{"compound": "RbNaTa2O6 (rubidium sodium tantalum oxide)", "space_group": "Fm-3m", "method": "HSE06", "theoretical minimum direct energy gap [eV]": 3.61}
{"compound": "monoclinic Cr2K3NaO8", "method": "HSE06", "theoretical minimum direct energy gap [eV]": 4.48}
{"compound": "ZnInAlSe4", "space_group": "I-4", "method": "HSE06", "theoretical minimum direct energy gap [eV]": 2.43, "theoretical band gap with SOC [eV]": 2.29}
{"compound": "indium(II) selenide", "space_group": "R3m", "experimental value": "smallest direct gap = 1.35 eV (rhombohedral), density = 5.53 g/cm³ (rhombohedral)", "method": "HSE06+D3", "theoretical minimum direct energy gap [eV]": 1.13, "density [g/cm3]": 5.72, "energy above the lowest-energy combination of other phases [meV atom⁻¹]": 7}
{"compound": "Suzuki-type Br8Li6Mg", "method": "HSE06", "theoretical minimum direct energy gap [eV]": 5.96}
{"compound": "Al2Ga2Sb2SeSn", "space_group": "Fmm2", "method": "HSE06", "theoretical minimum direct energy gap [eV]": 1.10}
{"compound": "PbSnTe2 (lead tin telluride)", "space_group": "R-3m", "method": "HSE06", "theoretical minimum direct energy gap [eV]": 0.72, "theoretical band gap with SOC [eV]": 0.13}
{"compound": "Ba4BiInO8", "space_group": "C2/m", "method": "HSE06", "theoretical minimum direct energy gap [eV]": 3.12, "density [g/cm3]": 6.92, "energy above the lowest-energy combination of other phases [meV atom⁻¹]": -55}